formula; space group; system; functional; remark; result
amorphous WO3 slab with a surface OH density of 4.1 per nm², modeling the native oxide on tungsten; -; "reaction [C4H12NSi]H* + Ru(EtCp)2 → [C4H12NSi]Ru(EtCp)* + EtCpH (Ru(EtCp)2 = bis(ethylcyclopentadienyl)ruthenium) at a full inhibitor layer of bis(dimethylamino)dimethylsilane (bound by SiMe2(NMe2)2 + 2 H* → SiC4H13N* + C2H7N; 2.0 per nm²), cell footprint 1.46 nm², gas pressure set to 10 Pa"; transition-state theory on ωB97M-V//r²SCAN+rVV10; "not checked against measurements; a structure isn't fully relaxed; from a constrained structure, not a true saddle; one patch of a glass that a learned potential made; with estimated vibrations"; "Ea(from adsorbed state, 250 °C) in the Arrhenius rate law 5.25 eV; log10 of the rate constant from the adsorbed state in s⁻¹ at 250 °C -37.4; log10 γ (γ = reaction probability per collision) at 250 °C -47.4"
aqueous reaction with reactants H2O2 and Si(OH)2(GeH3)2 and products Si(OH)2(OOH)(GeH3) and GeH4; -; 1 molar in pure water, molecules treated as undissociated, explicit solvent omitted; ωB97M-V/SMD//B3LYP-D4; checked against only a few measurements; "change in Gibbs energy on reaction at 25 °C -86.6 kJ/mol; Eel(products) − Eel(reactants) -83.5 kJ/mol"
the gas-phase dissociative electron attachment e⁻ + SiClI3 → SiClI2⁻ + I; -; -; B2GP-PLYP-D3(BJ)//ωB97X-D3(BJ); not checked against measurements; thermochemical threshold at 0 K -0.20 eV
Si-I; -; substitutional Te dopant (Te_Si), +2 charge state, excluding phonon scattering by free carriers; PBEsol (partly with r²SCAN force constants) + T-matrix and Boltzmann transport; the same calculation in r2SCAN missed its lab check on dopants that give free carriers; "critical defect density nc for a 10% loss of lattice thermal conductivity (LTC) at room temperature 3.1e+18 per cm³; critical defect density nc for a 50% loss of lattice thermal conductivity (LTC) at room temperature 7.4e+19 per cm³"
aqueous reaction with reactants CH3C(O)OOH and Si(OH)(CH3)(SiH3)2 and products CH3COOH and Si(OH)(CH3)(SiH3)(OSiH3); -; 1 molar in pure water, molecules treated as undissociated, explicit solvent omitted; PBE0-D3(BJ)/SMD//B3LYP-D4; checked against only a few measurements; change in Gibbs energy on reaction at 25 °C -508.0 kJ/mol
AlH2I(ads) → AlH2(ads) + I(ads) on the Mo(110) surface; -; -; r²SCAN+rVV10//rev-vdW-DF2; the same calculation in rev-vdW-DF2 missed its lab check; ETS − E(gas-phase reactant) -4.09 eV
alpha-Al2O3; R-3c; Mg on Al's site next to a vacancy of Al, charge -1, spin 1/2, about C1 symmetry, nucleus: O with 3 Al at 1.82 to 1.94 Å and 1 Mg at 1.94 Å, 2.69 Å from the atom with the most spin; HSE06; the ground state is unsure; p-projected spin magnetization within the atom's PAW sphere 0.014 electrons
Ga2O3 in the amorphous phase; -; "Ga atom (bonded to 5 O; 3.43 Å from the defect) at an O vacancy (charge 0; the missing O was bonded to 3 Ga; nearest metals Ga at 1.3 Å, Ga at 1.8 Å, Ga at 1.9 Å, Ga at 3.2 Å and Ga at 3.4 Å)"; HSE06 on r²SCAN geometries; "such values missed their lab check; a learned potential made the glass; includes a lasting rearrangement of the glass"; NQCC C_Q for Ga-71 -16.0 MHz
a-Al2O3-coated a-In3GaZn2O8; -; model's 8 Ga atoms bonded to four O in the amorphous In3GaZn2O8 in a stack; PBEsol on HSE06 geometries; "atoms' shifts narrowly missed their lab check; one small model of the interface"; "mean initial-state Ga 2p core-level shift (CLS), referenced to the average BE inside the a-In3GaZn2O8 -0.06 eV; minimum Ga 2p binding energy shift without final-state screening, measured from the average line inside the amorphous In3GaZn2O8 -0.60 eV; highest initial-state Ga 2p CLS from the average line in the interior of the amorphous In3GaZn2O8 0.24 eV"
Al at the Cu(111)/β-Si3N4(0001) coincidence interface; -; one solute per 0.50 nm² of interface, lattice-matched at 9:1 surface cells with a 0° twist, mismatch strain of -0.3% and -0.3% taken up by Si3N4; PBEsol; "the same calculation in r2SCAN missed its lab check; an idealized interface, with no sites tried inside the Si3N4; the conductor would break within itself first; the fracture surfaces are metastable"; Rice-Wang strengthening energy per solute atom (positive = strengthening, negative = embrittling), solute remaining on the Cu surface 0.10 eV
amorphous In-Ga-Zn-O (In:Ga:Zn = 2:1:1); -; "O atom (bonded to 1 In, 1 Ga and 1 Zn; 3.31 Å from the defect) at an O vacancy (charge 0; the missing O was bonded to 3 In and 1 Zn; nearest metals Zn at 1.8 Å, In at 1.9 Å, In at 2.1 Å, In at 2.2 Å and In at 3.6 Å)"; LAK on r²SCAN geometries; "such values missed their lab check; a learned potential made the glass; includes a lasting rearrangement of the glass"; C_Q(¹⁷O) 4.08 MHz
P2 adsorbed on θ-CuAl2(001) with Al termination; -; -; rev-vdW-DF2; "the surface itself rearranges; some starts fell apart, so it may be short-lived"; "shortest P–Al bond length between adsorbate and surface 2.32 Å; adsorbate P–P bond length 2.24 Å"
thermal ALD of Al3Sc on Al/Sc-terminated Al3Sc(111) from Sc(acac)3, then AlH3(N(CH3)3); -; doses: 10 Pa for 2 s then 100 Pa for 10 s, with 5 s purges, acac: acetylacetonate; a mean-field microkinetic model on rev-vdW-DF2 (worse than guessing on published processes); "this model missed its lab check; the model has no sink for the precursor's carbon, so any that stays limits growth; saturation is unsure, as dense layers rebuild the surface; the cycles deposit an excess of the co-reactant's metal, with solid AlN favoured; the co-reactant alone keeps depositing its own metal"; "net areal density of Al atoms added per cycle at 400 °C 130000 atoms/nm²; net areal density of Sc atoms added per cycle at 400 °C 0.011 atoms/nm²"
thermal ALD Ru on Ru(10-15), pulse sequence Ru(EtCp)2 → O2; -; doses: 10 Pa for 2 s then 100 Pa for 10 s, with 5 s purges; a mean-field microkinetic model on r²SCAN+rVV10//rev-vdW-DF2 (worse than guessing on published processes); "this model missed its lab check; every site acts as a step edge in the model; the precursor already loosens a ligand as it lands; the model has no sink for the precursor's carbon, so any that stays limits growth; saturation is unsure, as dense layers rebuild the surface; no growth of Ru, with solid RuO2 favoured; that may be false, as this functional puts deposition too far uphill"; net areal density of Ru atoms added per cycle at 100 °C 0.00 atoms/nm²
NH2-terminated α-cristobalite SiO2(101) (4.9 NH2/nm²); -; inhibitor layer of butanethiol (bound by BuSH + NH2* → C4H9S* + NH3), supercell area of 1.63 nm²; rev-vdW-DF2//r²SCAN+rVV10; "r2SCAN+rVV10 missed its lab check on layers' densities and losses; the slab has a lower form; this layer may not form"; saturation coverage, until sites run out or further molecules gain over 0.5 eV less than the first 4.9 molecules per nm²
the gas-phase reaction Co(CO)2(NO)(CNMe) → Co(CO)(NO)(CNMe) + CO; -; CNMe: methyl isocyanide; a collision-limit estimate on PBE0-D3(BJ); "not checked against measurements; the functionals disagree widely"; "upper bound on log10(k∞/s⁻¹) at 200 °C 3.1; upper bound on log10(k∞/s⁻¹) at 300 °C 5.8; upper bound on log10(k∞/s⁻¹) at 400 °C 7.7"
amorphous indium zinc oxide with an atomic In:Zn ratio of 1:2; -; O atom (neighbours Zn at 1.90 Å (which has 4 O), Zn at 2.01 Å (5 O), In at 2.10 Å (5 O)), quenched structure 1, no defects; r²SCAN ΔSCF; "not checked against measurements; a learned potential made the glass"; XPS chemical shift ΔEb of the O 1s level relative to its mean in the defect-free film -0.41 eV
InGaZnO4 in the amorphous phase; -; "O atom (bonded to 1 In, 1 Ga and 1 Zn; 2.98 Å from the defect) at an O vacancy holding one H (charge -1; as H on metal; the missing O was bonded to 1 In, 2 Ga and 1 Zn; nearest metals Ga at 2.0 Å, Zn at 2.0 Å, Ga at 2.2 Å, In at 2.4 Å and Zn at 3.3 Å)"; r2SCAN; "such values missed their lab check; a learned potential made the glass; it may ionize in a larger cell; metals trap two of the electrons, and in HSE06 such forms are almost never as stable as charge +1"; "C_Q(¹⁷O) 4.42 MHz; electric field gradient asymmetry parameter 0.57"
Y–Ge co-doped polar o-phase HfO2 (Pca2_1) with Y on 12.5% and Ge on 6.25% of cation sites, compensated by vacancies on 3.12% of O sites; -; σ = 0, single SQS configuration, Hf26Y4Ge2O62; r²SCAN+rVV10; -; "ECN(O) 3.1; average bond length of O 2.099 Å"
Si3Ge (P-4m2) at a substitutional Al doping level of 1.5×10²¹/cm³ (4.17% of Si positions); -; ordered alloy, periodic array of neutral dopants, site beside 2 Si and 2 Ge, at the undoped r2SCAN lattice, site symmetry mm2, no spin-orbit coupling; r2SCAN; "the same calculation in HSE06 missed its lab check; another form is close in energy, and other methods may prefer it"; "computed Δ(EC − EV) of the pristine host with the same density p of jellium-compensated holes 0.032 eV; optical effective mass for the same hole doping modelled by a uniform neutralising background instead of dopants 0.376 m_e; unscreened plasmon energy of the undoped host at matched hole density in a homogeneous neutralizing background 2.35 eV"
the gas-phase reaction Al(C2H5)Cl2 → Al(CH2)Cl2 + CH3; -; -; a collision-limit estimate on CCSD(T)//PBE0-D3(BJ) with Lindemann falloff; not checked against measurements; log10 of an upper bound on the rate constant in s⁻¹ at 300 °C, in 100 Pa of N2 -12.7
HfSiO4 glass; -; reaction Hf-O + H2 → Hf-H + H-O of one molecule with one Hf-O bond, one typical site: 2.24 Å bond, attacked Hf with 6 O neighbors, leaving O with 1 Si and 2 Hf neighbors, angles to the bond 104° and 127°; r²SCAN+rVV10; "a learned potential made the glass; the attacked bond doesn't fully break"; ΔZPE‡ relative to the separated gas molecule and glass host 0.15 eV
H_i defect in amorphous In-Zn oxide, cation ratio In:Zn = 1:1; -; H attached to both Zn (1.66 Å) and In (1.88 Å), 2.62 Å from the closest O, charge state q = -1; r2SCAN; "a learned potential made the glass; this method's wavenumbers just missed their lab check"; "highest hydrogen mode frequency, harmonic 1600 cm⁻¹; Bader charge of the hydrogen atom -0.43 e"
HF attack on a Si(OSiH3)2(OH)-OH cluster representing SiO2 with Si–O bond rupture in aqueous medium; -; explicit solvation by 3 further H2O, 1 mol dm⁻³ etchant, by an associative mechanism; r²SCAN-D4/SMD//B3LYP-D4; "this method missed its lab check; the change with temperature is unreliable"; log10 k (Eyring, per bond, k in s⁻¹, 80 °C, 1 M etchant) 4.0
O-covered Ir(111) (0.25 ML, fcc sites, 2×2); -; "Si atom (in ClHSi; bonded to H and Cl, and to O and Ir of the surface) of reacted SiH2Cl2 (split into ClHSi (on Ir and O), OH (with O from the slab, with no bond to the surface) and Cl (on Ir)), θ = 0.98 nm⁻²"; PBEsol ΔSCF on r²SCAN+rVV10 geometries; "not checked against measurements; other products may be lower"; Si 2p3/2 CLS (reference: Si bonded to 2 H and 2 Cl in SiH2Cl2 gas, adsorbate-free surface WF added) -2.60 eV
ligand substitution reaction [Bi(H2O)8]³⁺ + C3H4N2 → [Bi(C3H4N2)(H2O)7]³⁺ + H2O in water; -; ligand, in any protonation state: pyrazole; ωB97M-V/SMD//B3LYP-D4 with 12 explicit outer waters; "this method missed its lab check; the method's mean absolute error on like measurements is 1.8 log units"; "log₁₀ K_bind (25 °C) 3.4; standard reaction Gibbs energy at 25 °C -19.3 kJ/mol"
hexagonal Al3Ir; P63/mmc, hexagonal; Al monovacancy (V_Al); PBEsol + transition-state theory with r²SCAN vibrations; "the same calculation in r2SCAN missed its lab check on diffusion in compounds; the barrier is too low for transition-state theory; the crystal distorts easily, so it may depend on the cell"; lg D of the defect itself, ⊥ c, 300 °C, D in cm² s⁻¹ -3.9
tetragonal HfO2; -; Cr on the Hf site (Cr_Hf); r2SCAN; this charge state isn't settled; "local magnetic moment on the Cr atom in charge state +1, within its PAW sphere 0.96 μ_B; local magnetic moment on the Cr atom in charge state 0, within its PAW sphere 1.81 μ_B; local magnetic moment on the Cr atom in charge state -1, within its PAW sphere 2.66 μ_B; local magnetic moment on the Cr atom in charge state -2, within its PAW sphere 3.37 μ_B"
Fe; Im-3m; N trapped at a vacancy, ferromagnetic, N next to 5 Fe, including the vacancy's formation, N taken from NH3 with release of H2; RPBE; not checked against measurements; "solution energy without ZPE correction 2.43 eV; ZPE-corrected solution energy 2.02 eV"
Co(0001) (clean) vs. a-HfO2 (6.7 OH nm⁻²); -; "initial uptake of tetrakis(dimethylamido)hafnium after the inhibitor bis(dimethylamino)dimethylsilane (100 Pa; a full layer wherever it stays), precursor gas at 10 Pa"; transition-state theory on optB88-vdW//r²SCAN+rVV10 (no better than guessing on published processes); "r2SCAN+rVV10 missed its lab check on sticking probabilities; first steps on ideal surfaces, not a film's selectivity; one patch of a glass that a learned potential made; the limits are for a further step that takes 1 s or no time; this approach missed its lab check on selectivity; uptake on Co(0001) may be too high; uptake on HfO2 is rough"; "lower estimate of log10 of the relative uptake rate, Co(0001) vs. HfO2, at T = 150 °C 7.1; upper end of the range of log10(rate on Co(0001) / rate on HfO2) for uptake at 150 °C 14.0"
MoOI4(ads) on the mixed Mo–Si termination of tetragonal MoSi2(110); -; -; detailed balance with unit sticking on r²SCAN+rVV10//rev-vdW-DF2; the same calculation in rev-vdW-DF2 missed its lab check on binding energies; "log10 k_des (s⁻¹) at 200 °C -52.5; log10 k_des (s⁻¹) at 300 °C -40.1; log10 k_des (s⁻¹) at 400 °C -31.3"
gaseous CuCp(CNMe); -; name: (cyclopentadienyl)(methyl isocyanide)copper; ωB97M-V without VV10//ωB97X-D3(BJ); not checked against measurements; electronic contribution to the mean static polarizability 17.4 Å3